First-principles data

Q: What does DFT (r2SCAN) give for Ti2CrCN2 (Fmm2)?
A: The heat of formation is -1.29 eV atom⁻¹.

Q: What does DFT-PBEsol give for Ba2ZrPdO6 (Fm-3m)?
A: The heat of formation is -2.45 eV atom⁻¹.

Q: What does DFT (r2SCAN) give for Ti3TaNb2GeSi2 (Cm)?
A: The heat of formation is -0.67 eV atom⁻¹.

Task: estimate the MACE-MPA-0 (machine-learned potential) result for Fe4As3PSe4 (P1) (P1 order with 40% unlike pairs).
Answer: heat of formation -0.33 eV atom⁻¹